DFT results

[WC] rhombohedral RhFeNi₂O₆ (R3), neutral Ni monovacancy (VNi) (site 1 of 2), 40-atom cell (remark: doubtful: the moment doesn't fit the electron count, so bands are partly filled on this k-mesh): net μ_spin per cell = 21.13 μ_B, maximum atom-resolved spin moment = 3.470 μ_B